NaCu2NpCl8 (P-1); r2SCAN+rVV10; electron mass (at 15° from b): 4.6 m_e; electron mass (at 16° from the normal to the bc plane): 9.9 m_e; electron mass (normal to the ab plane): 48 m_e
(NH₄)₃Zr₂(SO₄)F₉·2H₂O (C2/m, monoclinic); r2SCAN+rVV10; electron mass (along b): 31 m_e; electron mass (along a): 42 m_e
HgInUCl₆ (P3̄1c, trigonal); r2SCAN+rVV10; electron mass (in the ab plane): 19 m_e; electron mass (along c): 41 m_e
SrAg₂TiS₄ (I222, orthorhombic); DFT (r2SCAN); electron mass (along c): 0.57 m_e; electron mass (along b): 2.6 m_e; electron mass (along a): 3.6 m_e